Calculations on Mo on Si's site in 4H-SiC (P63mc) (4H polytype, charge +2, on the Si site with 4 C at 1.89 to 1.90 Å, atom: Mo with 4 C at 1.94 to 1.96 Å, part of the defect) with r²SCAN ΔSCF (remark: such values missed their lab check, which had only other elements) yield an initial-state contribution to the Mo 3d core-level shift relative to interstitial Mo in charge state 0 of 4.79 eV.